{"compound": "Hf2S2TeSe", "system": "sheet", "method": "SCAN", "remark": "doubtful: it includes the strain energy of another functional's geometry", "energy of mixing from HfSSe and HfSTe as such sheets [meV/atom]": 3.492}
{"compound": "Hf4S4Te3Se", "system": "2D form", "method": "PET-MAD-S 1.6 (machine-learned potential)", "remark": "doubtful: the cell and its end members may not have kept one structure", "energy of mixing from HfSSe and HfSTe as such sheets [meV/atom]": -0.744}